r²SCAN on HSE06 geometries run on baddeleyite (zirconia), Tc substitutional on Zr, charge 0, spin 3/2, about C1 symmetry, nucleus: Zr with 7 O at 2.06 to 2.29 Å, 3.36 Å from the atom with the most spin (remark: not checked against measurements) finished: ⁹¹Zr quadrupole coupling constant CQ = -27.0 MHz
HSE06 run on HfZrO4 (Pc), W on Hf's site next to a vacancy of Zr, polar orthorhombic phase, Hf and Zr in alternate (001) planes, charge -1, spin 1/2, about C1 symmetry, nucleus: Zr with 7 O at 2.00 to 2.29 Å, 2.13 Å from the atom with the most spin (remark: this charge is never the stable one) finished: ⁹¹Zr quadrupole coupling constant CQ = 31.6 MHz, EFG asymmetry parameter η = 0.61, Voronoi atomic spin population ρ = -0.013 electrons, PAW-sphere s spin population of the atom = -0.003 electrons, atomic d spin population ρd (PAW sphere) = -0.010 electrons